First-principles data

We ran DFT-PBE on a (110)-oriented surface of tetragonal V2CN (P4/mmm, No. 123) (film thickness 10.3 Å) and found that its average nearest-neighbor distance is 2.008 angstrom, its slab thickness between the outermost nuclei is 8.500 angstrom and its min. internuclear distance is 1.915 angstrom.